Calculated properties

* Mg3Ga2Se6 (C2, #5), bands: hse06, direction: fastest, kelvin: 300, field: 100, length: 50, alpha: 3.04: ensemble Monte Carlo (on r2SCAN's valleys corrected by HSE06, with an input set by hand) (remark: with an input chosen by hand) maximum of the electron velocity–field curve 1.27 10⁷ cm/s, field strength at which the electron drift velocity rises to 90% of its maximum 61 kV/cm, electric field at peak electron drift velocity 94 kV/cm, drop in electron drift velocity from its peak to its value at twice the peak field 21 %, electron drift velocity at 100 kV/cm 1.27 10⁷ cm/s, average energy per electron in an electric field of 100 kV/cm 0.188 eV
* Mg4ZnSe5 (I-4, #82), bands: hse06, direction: fastest, kelvin: 300, field: 100, length: 50: ensemble Monte Carlo (on r2SCAN's valleys corrected by HSE06) maximum of the electron velocity–field curve 1.76 10⁷ cm/s, field strength at which the electron drift velocity rises to 90% of its maximum 59 kV/cm, electric field at peak electron drift velocity 77 kV/cm, drop in electron drift velocity from its peak to its value at twice the peak field 28 %, electron drift velocity at 100 kV/cm 1.63 10⁷ cm/s, average energy per electron in an electric field of 100 kV/cm 0.536 eV
* BaCd2O3 (Imm2, #44), bands: hse06, direction: fastest, kelvin: 300, field: 300, length: 50, mass: 0.29: ensemble Monte Carlo (on r2SCAN's valleys corrected by HSE06, with an input set by hand) (remark: with an input chosen by hand) maximum of the electron velocity–field curve 1.70 10⁷ cm/s, field strength at which the electron drift velocity rises to 90% of its maximum 270 kV/cm, electron drift velocity at 300 kV/cm 1.63 10⁷ cm/s, average energy per electron in an electric field of 300 kV/cm 0.262 eV, transient electron drift velocity averaged over the initial 50 nm at 300 kV/cm 1.59 10⁷ cm/s, electron mobility parallel to the electric field (Monte Carlo) 100 cm²/(V s)
* CsCuZrS3 (Cmcm), bands: hse06, direction: fastest, kelvin: 300, field: 100, length: 50, screening: 0.08: ensemble Monte Carlo (on r2SCAN's valleys corrected by HSE06, with an input set by hand) (remark: with an input chosen by hand, with couplings borrowed from higher states, still rising where the simulation ends) maximum of the electron velocity–field curve 0.86 10⁷ cm/s